Computed values

HSE06 run on LaIr2B2N (space group Fmmm) finished: mean density of states in a window of roughly ±0.4 eV centred on EF = 0.116 states/eV per atom
PET-MAD-S 1.6+D3(BJ) (machine-learned potential) run on C4F12P2 (space group P-1, triclinic) finished: V/N = 13 A^3/atom
r2SCAN-L run on AuSiP2 (space group P-4m2) finished: mean density of states in a window of roughly ±0.2 eV centred on EF = 0.424 states/eV per atom, mean magnitude of the group velocity on the Fermi surface = 3.941 10⁵ m/s
Hartree-Fock run on Ba2AuP (space group R3m) finished: theoretical bandgap = 5.6 eV